Calculated properties

crystal & symmetry & method & ΔE$_f$ [eV/atom] \\
\hline
AgAuLa$_4$Mg$_6$ & Fmm2 & r2SCAN+SOC & -0.23 \\
tetragonal LaRh$_2$NiB & P4/mmm, No. 123 & GGA-PBEsol & -0.60 \\